Crystal & Space group & Case & Method & Remark & Result \\
\hline
(001)-oriented epsilon-iron monosilicide surface & - & 8.9 Å slab & DFT-PBE & doubtful: the average over energy may be far from the value at the Fermi level itself, and can even change the other way & density of states within about 0.2 eV of the Fermi level 1.284 states/eV per atom \\
cubic AlCuRu & F$\bar{4}$3m & neutral Ru vacancy, 24-atom supercell, referenced to the pure elements & DFT-r2SCAN & doubtful: it includes the strain energy of another functional's geometry & defect formation energy 0.13 eV \\
monoclinic TiZr$_{2}$HfSi$_{3}$Ge & Pm & - & DFT-PBE & - & volume 17.3 Å³ per atom \\
orthorhombic MoSeTe & Pnma & - & r2SCAN+D3(BJ) & - & energy of formation -0.51 eV per atom \\
(100)-oriented orthorhombic GaIn$_{2}$As$_{2}$Sb surface & Imm2 & 8.8 Å slab & DFT-HSE06 & - & electron affinity 3.73 eV \\
(11$\bar{2}$0)-oriented trigonal InAlGaN$_{3}$ surface & P3m1 & 9.1 Å slab & PET-OMat-S+D3(BJ) (machine-learned potential) & - & surface energy 1.91 J/m² \\
ZrNi5 & F-43m & neutral Ni vacancy (6-fold site), 24-atom cell, Zr-rich & PET-OMat-S (machine-learned potential) & - & defect formation energy 1.16 eV \\
beta-pyrochlore Os$_{2}$CsO$_{6}$ & - & neutral Cs interstitial, 36 atoms per supercell & DFT-r2SCAN & doubtful: the average over energy may be far from the value at the Fermi level itself, and can even change the other way & density of states within about 0.4 eV of the Fermi level 0.524 states/eV per atom \\
hexagonal GaAl$_{2}$Mn$_{6}$MgAs$_{3}$ & P$\bar{6}$m2 & - & DFT-PBE & - & density of states within about 0.4 eV of the Fermi level 0.639 states/eV per atom; spin polarisation near the Fermi level -10.59 %; largest spin moment on one atom 2.177 μB; energy of mixing from MgMn6Ga3As3 and MgMn6Al3As3 in the P-6m2 structure 2.282 meV/atom \\
NiAl5 & C2/m & (100) surface, 13.3 Å film & DFT (LDA) & - & surface energy 0.94 J/m² \\
(010)-oriented monoclinic lead sulfite surface & P2$_{1}$/m & 5.4 Å slab & DFT-r2SCAN & - & surface energy 0.35 J/m² \\
TiSnGe₂O₈ & No. 65 & neutral Sn antisite on the Ge site, 24-atom cell & DFT-r2SCAN & - & theoretical widest gap near the Fermi level 2.446 eV; theoretical gap between filled and empty levels 2.446 eV \\